DFT results

[HSE06+D3] SiF4 (tetrafluorosilane) [#217], at 8 GPa: calculated smallest direct gap = 11.28 eV
[vdW-DF3-opt1] CaNiRuGe2 [I-4m2]: N(E) within ~0.4 eV of E_F = 0.441 states/eV per atom
[evGW0@r2SCAN] MgZn3S2Se2 [R3m], +0.5% uniaxial strain along [0001]: calculated smallest direct gap = 3.068 eV
[DFT-r2SCAN] Hg2MnZnS2Se2 [#1], +3% biaxial strain in the (001) plane: distance from Zn to its farthest first-shell neighbor = 2.516 angstrom, relative change in the (001) interplanar spacing = -2.482 %
[DFT (LDA)] Nb3Cu2Al [#123]: N(E) within ~0.2 eV of E_F = 0.628 states/eV per atom
[PBEsol+DMFT] LuScTi4Co6 [#139]: maximum long-time d-shell magnetic moment in the paramagnetic phase = 0.408 μB, max. d-shell μ_inst = 1.617 μB, mass enhancement factor = 1.613
[SevenNet-0 (machine-learned potential)] BaSnO2 [#59] (remark: without LO-TO splitting): highest phonon wavenumber at q = 0 (without LO–TO splitting) = 615 1/cm
[DFT-HSE06] Sc2CuAl3 [#8], on the lattice of Y2CuAl3: N(E) within ~0.2 eV of E_F = 0.574 states/eV per atom